First-principles data

| compound | system | theory | result |
|---|---|---|---|
| third transition state in the aqueous cleavage of the Si-O bond of Si(OSiH3)(OH)2-OSiH3 (a cluster model of SiO2) by HF with HCl | 3 further explicit waters, etchant at 1 mol/L, its parts already together, associative path; at this point: H transfer | ωB97M-V/SMD//B3LYP-D4 | Si-O WBO (bond to leaving group) 0.41; IAO partial charge of the central Si 1.94 e; IAO atomic charge on the departing O atom -0.85 e |
| first intermediate in the aqueous cleavage of the Si-O bond of Si(OH)3-OH by NH2OH (by its O) | 3 further explicit waters, etchant at 1 mol/L, associative path; at this point: adduct | ωB97M-V/SMD//B3LYP-D4 | Si-O WBO (bond to leaving group) 0.58; IAO partial charge of the central Si 1.87 e; IAO atomic charge on the departing O atom -0.91 e |
| aqueous Si(OH)-O at a corner of the prism Si6O9, on the edge between its two triangles, whose other corners bear H | unreacted, with the bond to be attacked shown as a dash | ωB97M-V/SMD//B3LYP-D4 | Si-O WBO (bond to leaving group) 0.71; IAO partial charge of the central Si 1.96 e; IAO atomic charge on the departing O atom -1.01 e; HOMO level -11.889 eV; orbital energy of the possibly diffuse LUMO 0.736 eV |
| TS2 for Si–O cleavage in Si(OSiH3)2(OH)-OSiH3 (SiO2 cluster model) by HF + H3O⁺ in water | 3 further explicit waters, etchant at 1 mol/L, its parts already together, associative path; at this point: H transfer | ωB97M-V/SMD//B3LYP-D4 | Si-O WBO (bond to leaving group) 0.46; IAO partial charge of the central Si 1.92 e; IAO atomic charge on the departing O atom -0.91 e |
| the third transition state in the aqueous cleavage of the Si-O bond of SiF-O at a corner of the cube Si8O12, whose other corners bear H (a cluster model of SiO2) by water | 3 further explicit waters, in pure water, associative path; at this point: Si-O breaks and H transfer | ωB97M-V/SMD//B3LYP-D4 | Si-O WBO (bond to leaving group) 0.38; IAO partial charge of the central Si 1.93 e; IAO atomic charge on the departing O atom -0.90 e |
| first transition state in the aqueous cleavage of the Si-O bond of Si(OSi(OH)3)(OH)2-OSi(OH)3 (a cluster model of SiO2) by OH⁻ | 3 further explicit waters, etchant at 1 mol/L, associative path; at this point: Si-O forms and H transfer | ωB97M-V/SMD//B3LYP-D4 | Si-O WBO (bond to leaving group) 0.68; IAO partial charge of the central Si 1.88 e; IAO atomic charge on the departing O atom -1.03 e; Wiberg bond order (WBO) of the forming silicon–oxygen bond 0.38 |
| first intermediate in Si–O bond rupture by aqueous NH2O⁻ attack on a Si(OSiH3)2(OH)–OSiH3 cluster representing SiO2 | 3 further explicit waters, etchant at 1 mol/L, associative path; at this point: adduct | ωB97M-V/SMD//B3LYP-D4 | Si-O WBO (bond to leaving group) 0.63; IAO partial charge of the central Si 1.84 e; IAO atomic charge on the departing O atom -1.01 e |
| first intermediate (IM1) of the aqueous SiF3-OSi(OH)2F + HF reaction (Si–O cleavage, SiO2 cluster model) | 3 further explicit waters, etchant at 1 mol/L, associative path; at this point: adduct | ωB97M-V/SMD//B3LYP-D4 | Si-O WBO (bond to leaving group) 0.66; IAO partial charge of the central Si 2.06 e; IAO atomic charge on the departing O atom -1.03 e |